{"compound": "second intermediate in the aqueous cleavage of the B-O bond of B(OH)2-OSi(OH)3 (a cluster model of borosilicate glass) by HF with acetic acid", "system": "3 further explicit waters, etchant at 1 mol/L, its parts already together, associative path; at this point: adduct", "method": "B3LYP-D4/C-PCM", "B-O distance (bond to the leaving group) [Å]": 1.419, "B-F distance (new bond) [Å]": 1.414, "angle between the new bond and the bond to the leaving group [degrees]": 112}
{"compound": "the reactant complex of the gas-phase ligand exchange Cu(dmap)2 + BH3 → CuH(dmap) + BH2OCH(CH2N(CH3)2)(CH3)", "system": "doublet; dmap: 1-dimethylamino-2-propoxide", "method": "ωB97X-D3(BJ)", "B-O distance (bond that the reaction forms) [Å]": 1.56, "B-O Mayer bond order (bond that the reaction forms)": 0.60}
{"compound": "intermediate in the aqueous cleavage of the B-O bond of [B(OH)3-OSiH3]⁻ (a cluster model of borosilicate glass) by HF2⁻", "system": "3 further explicit waters, etchant at 1 mol/L, dissociative path; at this point: with the bond broken and nothing in its place", "method": "B3LYP-D4/C-PCM", "remark": "continuum solvation is poor at so high a charge", "B-O distance (bond to the leaving group) [Å]": 4.471}
{"compound": "the reactant complex of the gas-phase ligand exchange Al(CH3CH(CH3)O)(CH3)2 + BH3 → AlH(CH3)2 + BH2OCH(CH3)2", "system": "singlet", "method": "ωB97X-D3(BJ)", "B-O distance (bond that the reaction forms) [Å]": 3.23, "B-O Mayer bond order (bond that the reaction forms)": 0.00}
{"compound": "transition state of the gas-phase ligand exchange Ni(acac)2 + BH3 → NiH(acac) + BH2OC(CH3)(CHC(CH3)(O))", "system": "triplet path, step 2 of 2; acac: acetylacetonate", "method": "ωB97X-D3(BJ)", "B-O distance (bond that the reaction forms) [Å]": 1.46, "B-O Mayer bond order (bond that the reaction forms)": 1.04}
{"compound": "intermediate in the aqueous cleavage of the B-O bond of [B(OH)2F-OSiH3]⁻ (a cluster model of borosilicate glass) by water (helped by H3PO4)", "system": "3 further explicit waters, etchant at 1 mol/L, dissociative path; at this point: with the bond broken and nothing in its place", "method": "B3LYP-D4/C-PCM", "B-O distance (bond to the leaving group) [Å]": 4.581}
{"compound": "second intermediate in the aqueous cleavage of the B-O bond of B(OH)2-OSi(OH)3 (a cluster model of borosilicate glass) by water (helped by NH4⁺)", "system": "3 further explicit waters, etchant at 1 mol/L, associative path; at this point: adduct", "method": "B3LYP-D4/C-PCM", "B-O distance (bond to the leaving group) [Å]": 1.498}
{"compound": "second transition state in the aqueous cleavage of the B-O bond of B(OH)2-OPO(OH)2 (a cluster model of borophosphosilicate glass) by HF2⁻", "system": "3 further explicit waters, etchant at 1 mol/L, associative path; at this point: B-O breaks", "method": "B3LYP-D4/C-PCM", "B-O distance (bond to the leaving group) [Å]": 2.104, "magnitude of the imaginary frequency [cm-1]": 129}
{"compound": "the transition state of the gas-phase ligand exchange Rh(acac)3 + BH3 → RhH(acac)2 + BH2OC(CH3)(CHC(CH3)(O))", "system": "singlet path, step 2 of 2; acac: acetylacetonate", "method": "ωB97X-D3(BJ)", "B-O distance (bond that the reaction forms) [Å]": 1.37, "B-O Mayer bond order (bond that the reaction forms)": 1.21}
{"compound": "second transition state for B–O bond cleavage in B(OH)2-OB(OH)2 (B2O3 cluster model) by H3PO4 in aqueous solution", "system": "3 further explicit waters, etchant at 1 mol/L, associative path; at this point: H transfer", "method": "B3LYP-D4/C-PCM", "B-O distance (bond to the leaving group) [Å]": 1.565, "magnitude of the imaginary frequency [cm-1]": 572}
{"compound": "intermediate of the gas-phase ligand exchange Rh(acac)(cod) + BH3 → RhH(cod) + BH2OC(CH3)(CHC(CH3)(O))", "system": "singlet, with both the old and the new bonds; acac: acetylacetonate, cod: 1,5-cyclooctadiene", "method": "ωB97X-D3(BJ)", "B-O distance (bond that the reaction forms) [Å]": 1.49, "B-O Mayer bond order (bond that the reaction forms)": 0.78}
{"compound": "the first intermediate in the aqueous cleavage of the B-O bond of B(OH)2-OB(OH)2 (a cluster model of B2O3) by acid hydrolysis with H3O⁺", "system": "3 further explicit waters, etchant at 1 mol/L, associative path; at this point: adduct", "method": "B3LYP-D4/C-PCM", "B-O distance (bond to the leaving group) [Å]": 1.434}
{"compound": "second intermediate in the aqueous cleavage of the B-O bond of B(OH)F-OSi(OH)3 (a cluster model of borosilicate glass) by HF", "system": "3 further explicit waters, etchant at 1 mol/L, associative path; at this point: adduct", "method": "B3LYP-D4/C-PCM", "B-O distance (bond to the leaving group) [Å]": 1.562}
{"compound": "first intermediate in the aqueous cleavage of the B-O bond of B(OH)2-OSi(OH)3 (a cluster model of borosilicate glass) by acetic acid", "system": "3 further explicit waters, etchant at 1 mol/L, associative path; at this point: adduct", "method": "B3LYP-D4/C-PCM", "B-O distance (bond to the leaving group) [Å]": 1.478}
{"compound": "the second transition state in the aqueous cleavage of the B-O bond of B(OH)2-OSi(OH)3 (a cluster model of borosilicate glass) by H3PO4", "system": "3 further explicit waters, etchant at 1 mol/L, associative path; at this point: B-O breaks and H transfer", "method": "B3LYP-D4/C-PCM", "B-O distance (bond to the leaving group) [Å]": 1.576, "magnitude of the imaginary frequency [cm-1]": 852}
{"compound": "first transition state in the aqueous cleavage of the B-O bond of [B(OH)3-OSiH3]⁻ (a cluster model of borosilicate glass) by acid hydrolysis with H3O⁺", "system": "3 further explicit waters, etchant at 1 mol/L, dissociative path; at this point: B-O breaks", "method": "B3LYP-D4/C-PCM", "B-O distance (bond to the leaving group) [Å]": 1.876, "magnitude of the imaginary frequency [cm-1]": 199}